Simulation summary

Crystal; Space group; Case; Method; Remark; Result
diamond cubic Si; Fd-3m, cubic; complex of a substitutional Ga atom and Co at an interstitial site, charge 0, spin 1, about C3v symmetry, nucleus: Si with 3 Si at 2.35 to 2.36 Å, 1 Ga at 2.45 Å and 1 Co at 2.72 Å, 2.72 Å from the atom with the most spin, mean of 3 alike; DFT-HSE06; -; "net unpaired spin inside the atomic Voronoi polyhedron -0.001 electrons; N_s↑ − N_s↓ in the atom's PAW sphere 0.003 electrons; PAW-sphere p spin population of the atom -0.003 electrons; d-orbital spin population in the atom's PAW sphere 0.002 electrons"
monoclinic HfO₂; -; complex of S at the O position and S at the O position, charge -1, spin 1/2, on the O site with 3 Hf at a mean 2.08 Å and the O site with 3 Hf at a mean 2.08 Å, about C1 symmetry, nucleus: Hf with 7 O at 2.04 to 2.28 Å, 3.35 Å from the atom with the most spin; DFT-HSE06; -; "net unpaired spin inside the atomic Voronoi polyhedron 0.058 electrons; PAW-sphere p spin population of the atom 0.001 electrons; d-orbital spin population in the atom's PAW sphere 0.045 electrons"
4H-SiC; -; complex of F at the C position and Mg at the Si position, 4H polytype, charge 0, spin 1/2, on the hexagonal site of C and the quasi-cubic site of Si, about C1 symmetry, nucleus: Si with 3 C at 1.85 to 1.86 Å, with the most spin; PBEsol on HSE06 geometries; this charge is never the stable one; net unpaired spin inside the atomic Voronoi polyhedron 0.368 electrons
monoclinic ZrO2; P21/c; Ir on Zr's site, charge 0, spin 1/2, about C1 symmetry, nucleus: Ir with 6 O at 1.94 to 2.12 Å, part of the defect and with the most spin; DD-PBE0 on HSE06 geometries; -; net unpaired spin inside the atomic Voronoi polyhedron 0.739 electrons
HfZrO₄; Pc, monoclinic; complex of Si at the Hf position and H at an interstitial site, polar orthorhombic phase, Hf and Zr in alternate (001) planes, charge 0, spin 1/2, about C1 symmetry, nucleus: O with 1 Si at 1.64 Å, 1 Hf at 2.21 Å and 1 Zr at 2.22 Å, 1.64 Å from the atom with the most spin; r2SCAN on HSE06 geometries; this charge is never the stable one; net unpaired spin inside the atomic Voronoi polyhedron 0.071 electrons
w-AlN; -; complex of Zr at the Al position and an Al vacancy defect, charge 0, spin 1, about Cs symmetry, nucleus: Zr with 5 N at 1.95 to 2.57 Å, part of the defect, 4.27 Å from the atom with the most spin; DD-PBE0 on HSE06 geometries; -; net unpaired spin inside the atomic Voronoi polyhedron 0.004 electrons
hexagonal La₂O₃; P-3m1, trigonal; complex of Zr at the La position and the O self-interstitial, charge 0, spin 1/2, about Cs symmetry, nucleus: La with 7 O at 2.28 to 2.78 Å, 5.51 Å from the atom with the most spin; DD-PBE0 on HSE06 geometries; this charge is never the stable one; net unpaired spin inside the atomic Voronoi polyhedron 0.001 electrons
cassiterite (SnO₂); -; Pd at the Sn position, charge -1, spin 1/2, about C2h symmetry, nucleus: Pd with 6 O at 2.03 to 2.19 Å, part of the defect and with the most spin; r2SCAN on HSE06 geometries; -; net unpaired spin inside the atomic Voronoi polyhedron 0.640 electrons